Simulation summary

| Formula | Symmetry | System | Theory | Remark | Result |
|---|---|---|---|---|---|
| ring opening of Si(OH)$_2$O(SiH$_2$O)$_2$ (a cluster model for strained SiO$_2$) by HF in water at the Si–O bond of Si(OH)$_2$-O | - | 3 additional explicit water molecules, 1 M etchant, associative mechanism | PBE0-D3(BJ)/SMD//B3LYP-D4 | this method missed its lab check; the change with temperature is unreliable | per-bond log10 TST rate (rate in s⁻¹) for 1 M etchant at T = 80 °C 3.4 |
| gas-phase dissociation Hf(NMe2)2(OH) → Hf(NMe2)2 + OH | - | - | PBE0-D3(BJ)//ωB97X-D3(BJ) | not checked against measurements | 0 K bond dissociation energy 5.44 eV |
| α-quartz SiO2 | P3221 | interstitial C, charge -1, spin 1/2, about C1 symmetry, nucleus: Si with 3 O at 1.62 to 1.63 Å and 1 C at 1.81 Å, 1.81 Å from the atom with the most spin, mean of 2 alike | r2SCAN on HSE06 geometries | - | integrated spin magnetization in the atom's Voronoi volume 0.032 electrons |
| gas-phase reaction MoCl5 → MoCl4 + Cl | - | - | ωB97M-V//PBE0-D3(BJ) | - | bond dissociation enthalpy at 298 K 165.0 kJ/mol; Δ$_r$G (298 K, 1 bar) 124 kJ/mol; Δ$_r$G (500 K, 1 bar) 97 kJ/mol; Δ$_r$G (700 K, 1 bar) 71 kJ/mol |
| (1,3-cyclohexadiene)(methylcyclopentadienyl)iridium adsorbed on hydroxylated α-Al2O3(0001), with 15.3 bridging OH per nm² | - | adsorbed without dissociation, 0.73/nm² | r2SCAN+rVV10 | - | shortest nonbonded Ir···H distance between adsorbate Ir and surface H 2.96 angstrom; largest change in Ir–C bond distance upon adsorption 0.013 angstrom |
| 0.25 ML O(fcc)/Ir(111)-(2×2) | - | reacted InMe3 (split into CH3In (on Ir) and 2 × CH3 (on Ir)), areal coverage of 0.98 per square nanometer | r2SCAN on r2SCAN+rVV10 geometries | other products may be lower | Φ_(surface+adsorbate) 4.69 eV |
| cyclo[CCCHCHCH] adsorbed on Ni/Si-terminated NiSi(111) precovered with 13.0 Si per nm² | - | supercell area of 1.16 nm² | RPBE//rev-vdW-DF2 | the same calculation in rev-vdW-DF2 missed its lab check on clean surfaces | formation energy w.r.t. CH$_4$(g) + H$_2$(g) 6.84 eV |
| zinc blende Ge$_{0.5}$Si$_{0.5}$ | F-43m | La substitutional on Ge, off-center lanthanum in the -1 charge state, interstitial-like with an adjacent vacancy, ordered host model | r2SCAN + T-matrix | not checked against measurements; the real, disordered material conducts heat much less well; rough, as an atom is too loosely held to be harmonic | phonon-scattering resonance frequency f$_{res}$ 0.93 THz |
| free pair of neutral boron and neon atoms | - | lowest-lying state found, rV(r)/(Z_1Z_2) in atomic units | scalar-relativistic r2SCAN | not checked against measurements | screening function of the repulsive pair potential at 2 Å 0.00112; screening function of the repulsive pair potential at 2.2 Å 0.000606; screening function of the repulsive pair potential at 2.4 Å 0.000296; screening function of the repulsive pair potential at 2.6 Å 0.000124 |
| Co | P63/mmc | close-packed steps (A and B in turn) on the (0001) surface, unreconstructed, one layer high, from the vicinal (01-14) surface with terraces 4.2 Å wide, mean of two alternating steps | DFT-PBEsol | - | relaxation-induced lowering of the step energy E$_{step}$ per repeat unit along the edge 44 meV; excess broken bonds over the flat terrace per repeat unit of the step edge (bond length ≤ 2.92 Å) 2; step-edge repeat length 2.45 angstrom; step height 1.98 angstrom |
| fluorinated monoclinic HfO2(-111), with 18.3 F per nm² | - | O atom (bonded to H and C; donating an H bond to F) of intact adsorbed HCOOH, coverage 0.76 per nm² | PBEsol ΔSCF on r2SCAN+rVV10 geometries | its lab check passed, but had no case like this; the surface is metastable, as it has a lower form; a bond of the surface opens | O 1s XPS peak position on a binding-energy scale zeroed at the adsorbate-free surface's vacuum level and calibrated with one measured line 540.87 eV; O 1s relative binding energy (substrate line set to zero) 3.04 eV |
| InGaZnO$_4$ in the amorphous state | - | O atom (neighbours Ga at 1.92 Å (which has 5 O), Zn at 1.92 Å (3 O), Zn at 1.97 Å (4 O); 3.32 Å from the defect) at an O vacancy (charge 0; the missing O was bonded to 1 In, 1 Ga and 2 Zn; nearest metals Ga at 1.8 Å, In at 2.3 Å, Zn at 2.5 Å, Zn at 2.5 Å and Zn at 3.2 Å) | LAK with a full core hole on r2SCAN geometries | such values missed their lab check; a learned potential made the glass | O K-edge absorption onset shift relative to the same atom without the defect -0.03 eV; shift in the center of gravity of the O K-edge absorption relative to the same atom without the defect -0.18 eV |
| surface decomposition of SiH$_2$Cl$_2$* to SiH$_2$Cl* + Cl* on the Si termination of TaSi$_2$(10-12) | - | - | r2SCAN+rVV10//rev-vdW-DF2 | not checked against measurements | energy change of the surface reaction, each species adsorbed on its own -0.75 eV |
| [Co(NH$_3$)(OH)(H$_2$O)$_4$]2+ (solvent: water) | - | singlet state, octahedral geometry | B3LYP-D4/C-PCM with no outer waters | - | Co-NH3 coordination bond length 1.918 angstrom; Co–O(hydroxo) bond length 1.839 angstrom; shortest cobalt–water bond length 1.931 angstrom; longest Co–OH2 bond length 1.988 angstrom |
| Ni in place of one Si atom 2.5 Å below the Si-terminated tetragonal WSi2(112) surface | - | - | rev-vdW-DF2 | this method missed its lab check on pure metals; metastable, as a structure with a displaced host atom lies lower | substitution energy relative to bulk Si and ferromagnetic bulk Ni 0.92 eV; segregation energy ΔE$_{seg}$ referenced to a like site 4.4 Å beneath the surface (negative values favour this site) -0.49 eV |
| the aqueous cleavage of the Si-F bond of Si(OSiH3)(OH)2-F (a cluster model of fluorinated SiO2) by water | - | 3 further explicit waters, in pure water, associative path | LC-ωPBE-D3(BJ)/SMD//B3LYP-D4 | this method missed its lab check | G(reactant complex) − G(separated reactants) at 25 °C 10.3 kJ/mol; ΔG of TS1 for Si-O bond formation at 25 °C with respect to the separate reactants 38.8 kJ/mol; G(first intermediate, adduct) − G(separated reactants) at 25 °C 28.6 kJ/mol; G$_{rel}$ of the 2nd TS (H transfer, 25 °C, reference: reactants at infinite separation) 47.4 kJ/mol; G(INT2, adduct) − G(separated reactants) at 25 °C 46.8 kJ/mol; Gibbs free energy of TS3 (Si-F bond cleavage) relative to the separated reactants at 25 °C 73.6 kJ/mol |